Crystal; Space group; Functional; Bulk modulus [GPa]
MnPtRuTa; Pmmm; r2SCAN meta-GGA; 229
CdKLiS2; P3m1; r2SCAN meta-GGA; 37
CoCr2Ru; Immm; r2SCAN meta-GGA; 163
Bi2Cl8Te7; P-1; r²SCAN+rVV10; 23
Ir2AgGa2; P4/mbm; r2SCAN meta-GGA; 193
lanthanum cobalt phosphide oxide; P4/nmm; r2SCAN meta-GGA; 108
Bi2SrZr; R-3m; r²SCAN+rVV10; 52
RuSi2Sr; P21/m; r2SCAN meta-GGA; 106
CdGeN2; Pna21; r2SCAN meta-GGA; 163
Sc4Ir3; R-3m; r2SCAN meta-GGA; 137
In4La; Imma; r2SCAN meta-GGA; 54
HfPSbTi; P-6m2; r2SCAN meta-GGA; 123